We ran r2SCAN+rVV10 on a free-standing (001) slab of tetragonal (P42/nmc) Hf<sub>0.5</sub>Zr<sub>0.5</sub>O<sub>2</sub> with 8 cation layers (indexed on a 3.6 × 3.6 × 5.2 Å cell, Hf and Zr in alternate planes, in-plane lattice relaxed, with areas as cut, bare) (remark: not checked against measurements; the film left that phase as it relaxed, and what it became depends on the search) and found that its mean QTAIM charge of the cations in cation plane 1 from the surface (top and bottom averaged) is 2.61 e, its mean QTAIM charge of the cations in cation plane 2 from the surface (top and bottom averaged) is 2.65 e, its mean QTAIM charge of the cations in cation plane 3 from the surface (top and bottom averaged) is 2.66 e and its mean QTAIM charge of the cations in cation plane 4 from the surface (top and bottom averaged) is 2.66 e.

When a free-standing (112) slab of tetragonal (P42/nmc) HfO<sub>2</sub> with 10 cation layers (indexed on a 3.6 × 3.6 × 5.2 Å cell, bare) is calculated with r2SCAN+rVV10 (remark: not checked against measurements; the film left that phase as it relaxed, and what it became depends on the search), the mean QTAIM charge of the cations in cation plane 1 from the surface (top and bottom averaged) is 2.58 e, the mean QTAIM charge of the cations in cation plane 2 from the surface (top and bottom averaged) is 2.65 e, the mean QTAIM charge of the cations in cation plane 3 from the surface (top and bottom averaged) is 2.66 e, the mean QTAIM charge of the cations in cation plane 4 from the surface (top and bottom averaged) is 2.66 e and the mean QTAIM charge of the cations in cation plane 5 from the surface (top and bottom averaged) is 2.66 e.

We ran r2SCAN+rVV10 on a free-standing (-101) slab of monoclinic (P21/c) ZrO<sub>2</sub> with 8 cation layers (with 1 H2O taken up on each face per 35 Å² cell) (remark: not checked against measurements) and found that its mean QTAIM charge of the cations in cation plane 1 from the surface (top and bottom averaged) is 2.65 e, its mean QTAIM charge of the cations in cation plane 2 from the surface (top and bottom averaged) is 2.67 e, its mean QTAIM charge of the cations in cation plane 3 from the surface (top and bottom averaged) is 2.67 e and its mean QTAIM charge of the cations in cation plane 4 from the surface (top and bottom averaged) is 2.67 e.